Calculated properties

magnesium gallium oxide [Cmcm] by r²SCAN+D4 => lowest optical phonon at the zone centre (negative if imaginary) 56.83 cm⁻¹, mean electronic relative permittivity 3.784, long-wavelength refractive index (mean over directions) 1.945; vs observed: MgGa2O4 (spinel, Fd-3m): refractive index = 1.88 (single crystal, at 600 nm, ellipsometry)
La3SbAs2 [Immm] by GGA-PBEsol => lowest optical phonon at the zone centre (negative if imaginary) 74.46 cm⁻¹
Mo4Ag [I4/m] by PET-OMat-S (machine-learned potential) => lowest optical phonon at the zone centre (negative if imaginary) 127.1 cm⁻¹
inverse Heusler Mn2RuSn, on the lattice of Mn2FeSn by GGA-PBEsol (remark: doubtful) => lowest optical phonon at the zone centre (negative if imaginary) 232.5 cm⁻¹
Lu2ZrIn [P4/mmm], on the lattice of Sc2ZrIn by GGA-PBEsol => lowest optical phonon at the zone centre (negative if imaginary) 89.56 cm⁻¹
CdSnAsSb [R3m], +4.5% uniaxial strain along [0001], other dimensions held by PET-OMat-S (machine-learned potential) => lowest optical phonon at the zone centre (negative if imaginary) 37.94 cm⁻¹
MgZn3Se2STe [Cm] by r²SCAN => lowest optical phonon at the zone centre (negative if imaginary) 67.92 cm⁻¹
NaAg4Br5 [I4/mmm], +1.6% biaxial strain in the (001) plane, other dimensions held by GGA-PBEsol => lowest optical phonon at the zone centre (negative if imaginary) 19.76 cm⁻¹
CoNiAl2 [P4/mmm] by r²SCAN => lowest optical phonon at the zone centre (negative if imaginary) 184.1 cm⁻¹
Ti2AlC [R3m] by SevenNet-0 (machine-learned potential) => lowest optical phonon at the zone centre (negative if imaginary) 149.1 cm⁻¹
FeB-type titanium monosilicide by PET-MAD-S 1.6 (machine-learned potential) => lowest optical phonon at the zone centre (negative if imaginary) 163.5 cm⁻¹
LuWO4 [P2/c], +2.4% biaxial strain in the (010) plane, other dimensions held by GGA-PBEsol => lowest optical phonon at the zone centre (negative if imaginary) 62.71 cm⁻¹
Ti2W2CN3 [Pmm2] by GGA-PBEsol => lowest optical phonon at the zone centre (negative if imaginary) 123.4 cm⁻¹, electron-phonon coupling constant λ 0.400, electrons' mean free path at 300 K 4.679 nm
CaPtP [P6_3/mmc] by PET-OMat-S (machine-learned potential) => lowest optical phonon at the zone centre (negative if imaginary) 53.86 cm⁻¹
Sc4AsSe3 [Cmmm], +3% biaxial strain in the (001) plane by HSE => lowest optical phonon at the zone centre (negative if imaginary) 77.30 cm⁻¹
TiPtAl2 [P4/mmm] by DFT-LDA => lowest optical phonon at the zone centre (negative if imaginary) 135.0 cm⁻¹
cubic Laves phase TaCr2, +2% uniaxial strain along [111], other dimensions held by PET-OMAD-S (machine-learned potential) => lowest optical phonon at the zone centre (negative if imaginary) 137.4 cm⁻¹
Ti2HgCl4 [C2/m], at 2 GPa by DFT-LDA => lowest optical phonon at the zone centre (negative if imaginary) 23.57 cm⁻¹
Cs2HfCl4Br2 [C2/m] by vdW-DF2 => lowest optical phonon at the zone centre (negative if imaginary) 35.96 cm⁻¹
ordered CdS0.25Se0.75 [R3m], +2% biaxial strain in the (0001) plane, other dimensions held by Stillinger-Weber (force field) => lowest optical phonon at the zone centre (negative if imaginary) 51.01 cm⁻¹
tin(IV) sulfide [R-3m], +4.5% uniaxial strain along [1-100], other dimensions held by r²SCAN+D3(BJ) => lowest optical phonon at the zone centre (negative if imaginary) 20.77 cm⁻¹
Ta2NbRu [P4/mmm], -2.25% biaxial strain in the (100) plane by r²SCAN => lowest optical phonon at the zone centre (negative if imaginary) 125.7 cm⁻¹
LiCuGa2Se4 [I-42m], on the lattice of LiCuAl2Se4 by HSE => lowest optical phonon at the zone centre (negative if imaginary) 71.15 cm⁻¹
tetragonal CHN, at 4.5 GPa by vdW-DF-C09 => lowest optical phonon at the zone centre (negative if imaginary) 323.7 cm⁻¹